DFT results

## SrSnO3 with the perovskite structure, (001) film at +2% biaxial strain, space group Pnma
HSE06 on r²SCAN+rVV10 geometries results
remark: not checked against measurements
calculated E_gap: 3.35 eV

## α-cristobalite SiO2(101) surface with 4.9 single silanol groups per nm², C atom (in C3H9Al; bonded to 3 H and Al; C-Al 1.96 Å; one of 2 alike) of the adsorbed product of the step O-SiMe3* + Al2Me6 → O-Al2Me5* + SiMe4 (earlier: SiMe3(NMe2) binds at O-H and loses NMe2 as HNMe2), coverage 0.61 per nm²
r²SCAN on r²SCAN+rVV10 geometries results
remark: the product may have lower forms
atoms-in-molecules (AIM) charge on C in the ground state: -0.76 e
final-state Bader charge of C, including the core-hole charge: -1.36 e
Bader electron gain ΔN of the adsorbate in response to core ionization (overestimates the transferred charge): 0.06
CLS_max − CLS_min for C 1s over like atoms (initial state): 0.20 eV

## Cl at the Ir(111)/TiN(111) coincidence interface with N-terminated TiN, one solute atom per 1.02 nm², matched at 16:13 surface cells, rotated by 13.9°, TiN strained by 0.8% and 0.8%
r2SCAN results
remark: not checked against measurements; an idealized interface, with no sites tried inside the TiN
ΔE_seg for the most stable segregation site, bulk Ir substitutional reference (negative = attractive): -3.97 eV

## anatase TiO2(001) without adsorbates, etch step CF4(g) → CF3 (on 1 O and 1 Ti) + F (on 1 Ti) (CF4 breaking its C-F bond), 1.28 nm² cell
HSE06-D3(BJ)//r²SCAN+rVV10 results
remark: not checked against measurements; a higher saddle may lie on the way; the saddle covers only a later part of the step; the saddle covers only part of the step
reverse activation energy: 4.25 eV

## Al3Zr [I4/mmm], Zr on Al's site paired with interstitial Al, lowest such form found, D023 structure
r²SCAN + dilute-defect thermodynamics results
remark: not checked against measurements
effective formation energy at 300 °C in the stoichiometric crystal: 3.68 eV
apparent defect formation energy at 300 °C, 0.2 at.% excess Al: 5.26 eV
apparent defect formation energy at 300 °C, 0.2 at.% excess Zr: 2.45 eV

## dissociative attachment of a free electron to an isolated ReO molecule producing Re and O⁻
ωB97M-V//ωB97X-D3(BJ) results
remark: not checked against measurements; a ground state's spin is unsure; lacks the spin-orbit correction
thermodynamic threshold energy at 0 K: 3.30 eV

## gaseous Ru(NH2), name: amidoruthenium
ωB97M-V//ωB97X-D3(BJ) results
remark: not checked against measurements; spin-contaminated
E(neutral) − E(anion) with both at the neutral equilibrium geometry: 0.68 eV

## Mo [Im-3m, No. 229], in biaxial tension in (111), equal strains in the plane, free along its normal
r2SCAN results
in-plane Cauchy stress (σ1 + σ2)/2 under 0.8% biaxial strain: 3.19 GPa
in-plane Cauchy stress (σ1 + σ2)/2 under 2% biaxial strain: 7.96 GPa
in-plane Cauchy stress (σ1 + σ2)/2 under 4% biaxial strain: 15.4 GPa

## Al(EtCp)I2 adsorbed on Al/Ir-terminated IrAl(110)
rev-vdW-DF2 results
shortest Al-Ir distance (adsorbate Al, surface Ir): 2.44 angstrom
d_min(Al_ads-Al_surf): 2.70 angstrom
shortest C-Ir distance (adsorbate C, surface Ir): 2.20 angstrom
shortest C-Al distance (adsorbate C, surface Al): 2.38 angstrom
shortest I-Ir distance (adsorbate I, surface Ir): 2.78 angstrom
maximum C-C bond length within the adsorbate: 1.53 angstrom

## electron-attachment-induced cleavage of vapor-phase LaFCl2 into neutral LaCl2 and the atomic fluorine anion
B2GP-PLYP-D3(BJ)//ωB97X-D3(BJ) results
remark: not checked against measurements
thermodynamic threshold energy at 0 K: 3.31 eV

## a-InGaZnO (In:Ga:Zn = 4:2:3), In atom (bonded to 5 O at 2.07 to 2.37 Å), defect-free, quenched sample 4
HSE06 on r²SCAN geometries results
remark: such values missed their lab check, which had only other elements; a learned potential made the glass
C_Q(¹¹⁵In): -135 MHz

## CH3N/HfN(100) with mixed Hf/N termination
RPBE//rev-vdW-DF2 results
remark: the same calculation in rev-vdW-DF2 missed its lab check; the program warned about an electronic state
ΔEf (vs. CH4(g), NH3(g), H2(g)): 0.99 eV